Calculated properties

At the PBEsol level, TaTl2KO4 in Cm (-0.5% biaxial strain in the (001) plane) shows a V/N of 20.8 Å³/atom. According to r²SCAN+SOC, CdZnSi2SbP3 in P1 (at 8 GPa) has a calculated energy band gap of 1.06 eV. According to SevenNet-0 (machine-learned potential), HfZnCu2S4 in I-42m (remark: without LO-TO splitting) has a maximum zone-center phonon frequency (no LO-TO splitting) of 365 cm^-1. According to rSCAN, ZrSi2C3 in Imm2 (remark: doubtful: it includes the strain energy of another functional's geometry) has a formation energy of -0.17 eV/atom.